[HSE06] sphalerite (zinc(II) sulfide), In–vacancy complex (In_Zn–V_Zn), in the lowest form on its migration path (remark: a rival form or path lies close; not checked against measurements): relaxation volume (charge -1, Fermi level at the valence band top) = 1.6 Å³, relaxation volume (charge -1, Fermi level at the conduction band bottom) = -8.6 Å³
[PBEsol] gallium monophosphide, Sc–vacancy complex (Sc_Ga–V_Ga), in the lowest form on its migration path (remark: a rival form or path lies close; not checked against measurements): relaxation volume (charge -3, Fermi level at the valence band top) = -7.2 Å³, relaxation volume (charge -3, Fermi level at the conduction band bottom) = 2.9 Å³
[DD-r2SCAN] elemental silicon, As–Te complex (As_Si–Te_Si), in its lowest form at each charge: relaxation volume (charge +1, Fermi level at the valence band top) = 15.4 Å³, relaxation volume (charge +1, Fermi level at the conduction band bottom) = 12.7 Å³, slope of the formation energy with tensile biaxial strain in the (001) plane (charge +1, Fermi level at the valence band top) = -121 meV/%, slope of the formation energy with tensile strain under uniaxial stress along [110] (charge +1, Fermi level at the valence band top, minimum over orientations) = -85 meV/%, slope of the formation energy with tensile strain under uniaxial stress along [110] (charge +1, Fermi level at the valence band top, maximum over orientations) = -28 meV/%
[DD-r2SCAN] α-aluminium oxide, Zn–H complex (Zn_Al–H_i), in its lowest form at each charge (remark: not checked against measurements): relaxation volume (charge +2, Fermi level at the valence band top) = 10.9 Å³, relaxation volume (charge +2, Fermi level at the conduction band bottom) = 27.0 Å³
[r²SCAN] zinc blende carborundum, Te–vacancy complex (Te_Si–V_Si), in the lowest form on its migration path (remark: a rival form or path lies close; not checked against measurements): relaxation volume (charge +1, Fermi level at the valence band top) = -1.3 Å³, relaxation volume (charge +1, Fermi level at the conduction band bottom) = -1.7 Å³
[r²SCAN] gallium mononitride, Cd–Be complex (Cd_Ga–Be_i), in its lowest form at each charge (remark: not checked against measurements): relaxation volume (charge +1, Fermi level at the valence band top) = 14.7 Å³, relaxation volume (charge +1, Fermi level at the conduction band bottom) = 20.5 Å³, slope of the formation energy with tensile biaxial strain in the (001) plane (charge +1, Fermi level at the valence band top) = -260 meV/%, slope of the formation energy with tensile strain under uniaxial stress along [100] (charge +1, Fermi level at the valence band top, minimum over orientations) = -99 meV/%, slope of the formation energy with tensile strain under uniaxial stress along [100] (charge +1, Fermi level at the valence band top, maximum over orientations) = -66 meV/%
[r²SCAN] diamond (carbon), Sn–H complex (Sn_C–H_i), in its lowest form at each charge: relaxation volume (charge +1, Fermi level at the valence band top) = 19.3 Å³, relaxation volume (charge +1, Fermi level at the conduction band bottom) = 20.2 Å³, slope of the formation energy with tensile biaxial strain in the (001) plane (charge +1, Fermi level at the valence band top) = -972 meV/%, slope of the formation energy with tensile strain under uniaxial stress along [110] (charge +1, Fermi level at the valence band top, minimum over orientations) = -537 meV/%, slope of the formation energy with tensile strain under uniaxial stress along [110] (charge +1, Fermi level at the valence band top, maximum over orientations) = -422 meV/%
[r²SCAN] Ta2C (P-3m1), F migration by the interstitial mechanism, at the highest saddle for diffusion within the (001) plane, F next to 3 Ta and 1 C (remark: rough, from a coarse k-mesh): relaxation volume = 9.5 Å³
[HSEsol] beta-gallia, Ca–Li complex (Ca_Ga–Li_i), in its lowest form at each charge (remark: not checked against measurements): relaxation volume (charge 0) = 18.0 Å³, slope of the formation energy with tensile biaxial strain in the (001) plane (charge 0) = -393 meV/%, slope of the formation energy with tensile strain under uniaxial stress along [100] (charge 0) = -157 meV/%
[HSE06] wurtzite AlN (P63mc), Hf on Al's site next to a vacancy of N, in its lowest form at each charge (remark: not checked against measurements): relaxation volume (charge +1, Fermi level at the valence band top) = 5.4 Å³, relaxation volume (charge +1, Fermi level at the conduction band bottom) = 12.4 Å³, slope of the formation energy with tensile biaxial strain in the (001) plane (charge +1, Fermi level at the valence band top) = -85 meV/%, slope of the formation energy with tensile strain under uniaxial stress along [100] (charge +1, Fermi level at the valence band top, minimum over orientations) = -72 meV/%, slope of the formation energy with tensile strain under uniaxial stress along [100] (charge +1, Fermi level at the valence band top, maximum over orientations) = -9 meV/%
[HSE06] α-quartz silicon(IV) oxide (P3221), C–Mg complex (C_O–Mg_Si), in its lowest form at each charge (remark: depends on the cell's size; not checked against measurements): relaxation volume (charge +1, Fermi level at the valence band top) = -43.5 Å³, relaxation volume (charge +1, Fermi level at the conduction band bottom) = -26.7 Å³
[PBEsol] cubic scandium(III) oxide (Ia-3), La interstitial defect (La_i), in the lowest form on its migration path (remark: a rival form or path lies close; not checked against measurements): relaxation volume (charge +3, Fermi level at the valence band top) = 19.9 Å³, relaxation volume (charge +3, Fermi level at the conduction band bottom) = 22.8 Å³
[r²SCAN] hafnium zirconate (Pc), Y–Y complex (Y_Zr–Y_Zr), an ordered alloy, in its lowest form at each charge (remark: not checked against measurements): relaxation volume (charge 0) = 16.8 Å³, slope of the formation energy with tensile biaxial strain in the (001) plane (charge 0) = -257 meV/%, slope of the formation energy with tensile strain under uniaxial stress along [100] (charge 0) = 9 meV/%
[RPBE] cobalt metal (Fm-3m), Br–vacancy complex, ferromagnetic, Br next to 12 Co (remark: rough, from a coarse k-mesh): relaxation volume = 8.4 Å³
[r²SCAN] Al (Fm-3m), interstitial Br, most stable site, Br next to 4 Al (remark: rough, from a coarse k-mesh): relaxation volume = 39.2 Å³
[r²SCAN] hafnium(IV) silicate (I41/amd), N–H complex (N_O–H_i), in its lowest form at each charge (remark: not checked against measurements): relaxation volume (charge 0) = 3.1 Å³, slope of the formation energy with tensile biaxial strain in the (001) plane (charge 0) = -65 meV/%, slope of the formation energy with tensile strain under uniaxial stress along [100] (charge 0, minimum over orientations) = -51 meV/%, slope of the formation energy with tensile strain under uniaxial stress along [100] (charge 0, maximum over orientations) = -11 meV/%
[r²SCAN] iridium monosilicide (Pnma), bound Ar–vacancy pair, with the vacancy on the Si site,, Ar next to 6 Ir and 2 Si (remark: rough, from a coarse k-mesh): relaxation volume = 11.4 Å³
[DD-r2SCAN] magnesium monoxide, Rh atom occupying a Mg lattice site (Rh_Mg), in its lowest form at each charge (remark: not checked against measurements): relaxation volume (charge -1, Fermi level at the valence band top) = 9.3 Å³, relaxation volume (charge -1, Fermi level at the conduction band bottom) = -1.1 Å³
[PBEsol] cubic Y2O3 (Ia-3), interstitial He, in the lowest form on its migration path (remark: not checked against measurements): relaxation volume (charge 0) = 2.0 Å³
[DD-r2SCAN] monoclinic zirconium oxide (P21/c), Ca–vacancy complex (Ca_Zr–V_O), in its lowest form at each charge (remark: not checked against measurements): relaxation volume (charge 0) = 5.4 Å³, slope of the formation energy with tensile biaxial strain in the (001) plane (charge 0) = -79 meV/%, slope of the formation energy with tensile strain under uniaxial stress along [100] (charge 0) = -38 meV/%
[HSEsol] rutile tin(IV) oxide, In–Sb complex (In_Sn–Sb_Sn), in its lowest form at each charge (remark: not checked against measurements): relaxation volume (charge +1, Fermi level at the valence band top) = 2.0 Å³, relaxation volume (charge +1, Fermi level at the conduction band bottom) = 10.6 Å³
[HSE06] HfO2 (Pca21), La on Hf's site next to Mg on Hf's site, in its lowest form at each charge (remark: the pair may not be bound; not checked against measurements): relaxation volume (charge -3, Fermi level at the valence band top) = 16.3 Å³, relaxation volume (charge -3, Fermi level at the conduction band bottom) = 12.1 Å³, slope of the formation energy with tensile biaxial strain in the (001) plane (charge -3, Fermi level at the valence band top) = -282 meV/%, slope of the formation energy with tensile strain under uniaxial stress along [100] (charge -3, Fermi level at the valence band top) = -12 meV/%
[r²SCAN] TiC (Fm-3m), O trapped at a vacancy of Ti, O next to 5 Ti and 2 C, host C displaced off the lattice sites (remark: rough, from a coarse k-mesh): relaxation volume = -2.7 Å³
[r²SCAN] rock-salt ZrN (Fm-3m), Pt on Zr's site next to a vacancy of Zr, in the lowest form on its migration path (remark: not checked against measurements): relaxation volume = 3.0 Å³
[DD-r2SCAN] zinc-blende GaAs (F-43m), S on As's site next to a vacancy of Ga, in its lowest form at each charge: relaxation volume (charge -1, Fermi level at the valence band top) = -15.2 Å³, relaxation volume (charge -1, Fermi level at the conduction band bottom) = -33.4 Å³, slope of the formation energy with tensile biaxial strain in the (001) plane (charge -1, Fermi level at the valence band top, minimum over orientations) = 58 meV/%, slope of the formation energy with tensile biaxial strain in the (001) plane (charge -1, Fermi level at the valence band top, maximum over orientations) = 93 meV/%, slope of the formation energy with tensile strain under uniaxial stress along [110] (charge -1, Fermi level at the valence band top, minimum over orientations) = 16 meV/%, slope of the formation energy with tensile strain under uniaxial stress along [110] (charge -1, Fermi level at the valence band top, maximum over orientations) = 75 meV/%
[HSE06] germanium, vanadium interstitial defect, in its lowest form at each charge (remark: a doubtful electronic state): relaxation volume (charge +1, Fermi level at the valence band top) = 12.3 Å³, relaxation volume (charge +1, Fermi level at the conduction band bottom) = 20.4 Å³, slope of the formation energy with tensile biaxial strain in the (001) plane (charge +1, Fermi level at the valence band top, minimum over orientations) = -87 meV/%, slope of the formation energy with tensile biaxial strain in the (001) plane (charge +1, Fermi level at the valence band top, maximum over orientations) = -65 meV/%, slope of the formation energy with tensile strain under uniaxial stress along [110] (charge +1, Fermi level at the valence band top, minimum over orientations) = -43 meV/%, slope of the formation energy with tensile strain under uniaxial stress along [110] (charge +1, Fermi level at the valence band top, maximum over orientations) = -32 meV/%
[r²SCAN] Ta4N5 (I4/m), C_i diffusion, on the way C takes a site of N and pushes that atom out, at the highest saddle for diffusion along [001], C next to 1 N (remark: rough, from a coarse k-mesh): relaxation volume = 8.7 Å³
[r2SCAN (VASP)] metallic silver (Fm-3m), Pd substituting for Ag at the (111) coherent twin boundary: relaxation volume (far from the fault) = -8.5 Å³
[r²SCAN] zinc-blende GaSb (F-43m), Ga on Sb's site next to Ga on Sb's site, in its lowest form at each charge (remark: not checked against measurements): relaxation volume (charge -2, Fermi level at the valence band top) = -19.1 Å³, relaxation volume (charge -2, Fermi level at the conduction band bottom) = -64.3 Å³, slope of the formation energy with tensile biaxial strain in the (001) plane (charge -2, Fermi level at the valence band top, minimum over orientations) = 38 meV/%, slope of the formation energy with tensile biaxial strain in the (001) plane (charge -2, Fermi level at the valence band top, maximum over orientations) = 144 meV/%, slope of the formation energy with tensile strain under uniaxial stress along [110] (charge -2, Fermi level at the valence band top, minimum over orientations) = 12 meV/%, slope of the formation energy with tensile strain under uniaxial stress along [110] (charge -2, Fermi level at the valence band top, maximum over orientations) = 141 meV/%
[r²SCAN] tetragonal germanium oxide, As–Si complex (As_Ge–Si_Ge), in its lowest form at each charge (remark: not checked against measurements): relaxation volume (charge -1, Fermi level at the valence band top) = 6.0 Å³, relaxation volume (charge -1, Fermi level at the conduction band bottom) = -2.2 Å³, slope of the formation energy with tensile biaxial strain in the (001) plane (charge -1, Fermi level at the valence band top) = -80 meV/%, slope of the formation energy with tensile strain under uniaxial stress along [100] (charge -1, Fermi level at the valence band top) = -21 meV/%
[HSEsol] zinc monoselenide, Zn monovacancy (V_Zn), in its lowest form at each charge (remark: not checked against measurements): relaxation volume (charge -1, Fermi level at the valence band top) = -13.1 Å³, relaxation volume (charge -1, Fermi level at the conduction band bottom) = -23.8 Å³, slope of the formation energy with tensile biaxial strain in the (001) plane (charge -1, Fermi level at the valence band top) = 45 meV/%, slope of the formation energy with tensile strain under uniaxial stress along [110] (charge -1, Fermi level at the valence band top, minimum over orientations) = 7 meV/%, slope of the formation energy with tensile strain under uniaxial stress along [110] (charge -1, Fermi level at the valence band top, maximum over orientations) = 39 meV/%
[HSE06] beta-Si3N4 (P63/m), Fe on Si's site, in its lowest form at each charge (remark: the spin is unsure; not checked against measurements): relaxation volume (charge 0) = 7.5 Å³